First-principles data

[r2SCAN+rVV10] β-Si₃N₄(0001) terminated with 6.0 NH₂ and 6.0 NH groups per nm², reaction N-Hf(C5H5)(NMe2)2* + NH3 + NH3 → N-Hf(C5H5)(NH2)(NMe2)* + HNMe2 + NH3 (co-reactant's ligand exchange; following N-H* + HfCp(NMe2)3 → N-Hf(C5H5)(NMe2)2* + HNMe2; the grafted Hf is bonded to one NH of the surface), 1.50 nm² simulation cell: r(Hf-N), bond formed, in the product geometry = 2.04 Å